Dy3WO6(BO3) in P63; r²SCAN; density 8.33 g/cm³; E$_{hull}$ (compound itself excluded from the hull) 4 meV atom⁻¹
orthorhombic LaCo$_{2}$H$_{6}$ in Cmmm, No. 65; r²SCAN; density 5.68 g/cm³
TlPaOBr4 in C2/m; r2SCAN+rVV10; total magnetic moment per atom 0.00 μB per atom
KLu2Zn4Ge2 in P-3m1; r²SCAN; formation energy from the elements -0.43 eV/atom
trigonal LiHfSe$_{2}$ in P-3m1, No. 164; r2SCAN+rVV10, for the best-conducting or the mean polarisation; threshold energy for interband transitions to give ε″ = 1 (most conductive or averaged polarisation) 0.73 eV; lowest plasmon energy ħω_p (highest-conductivity or averaged polarization) 1.75 eV
monoclinic TlIrO$_{4}$ in P2/m, No. 10; vdW-DF3-opt2; total magnetic moment per atom 0.00 μB per atom
NaGaTe2 in #43; r2SCAN+rVV10; total magnetic moment per atom 0.00 μB per atom
tetragonal Li$_{2}$CuSi$_{2}$ in I4$_{1}$/amd, No. 141; GGA-PBEsol; ω$_{log}$ 27.3 meV; electron–phonon coupling constant times mean square phonon energy 317 meV²
tetragonal MgGa$_{2}$S$_{4}$ in I-4, No. 82; an optimally tuned hybrid (PBE-based, with a spin-orbit correction); computed E$_{g}$^dir − E$_{g}$ (optimally tuned hybrid) 0.00 eV
orthorhombic AcNbO$_{3}$ in Imma, No. 74, wavelength: 633, thickness: 200; GGA-PBEsol; minimum plasma energy over polarizations 3.82 eV; intermediate-to-maximum principal plasma frequency ratio 0.98; transparency bandwidth above the lowest plasmon energy 0.00 eV; reflectance at 633 nm 56 %; quasi-static Q$_{LSPR}$ (−ε$_{1}$/ε$_{2}$) at 633 nm 1.06; lightness in CIE L*a*b* colour space 66
Li2PtSb in F-43m, wavelength: 800, thickness: 10; GGA-PBEsol; absolute reflectance anisotropy between polarizations at 800 nm 0 points
BaBiO2I in Cmcm; r²SCAN; total magnetic moment per atom 0.00 μB per atom
B2 LuZn; linear response in PBEsol; λ$_{ep}$ 0.44
tetragonal CsAuF$_{4}$ in I-4m2, No. 119; r²SCAN; ε$_{inf}$ 1.90; lowest zone-center optical phonon frequency 50 cm⁻¹; highest Γ-point phonon frequency including LO–TO splitting 621 cm⁻¹
monoclinic CsHgAs in C2/m, No. 12; r²SCAN; formation energy from the elements -0.36 eV/atom
rhombohedral Li$_{3}$PdSi in R3m, No. 160; r²SCAN; mean atomic volume 13.9 Å^3/atom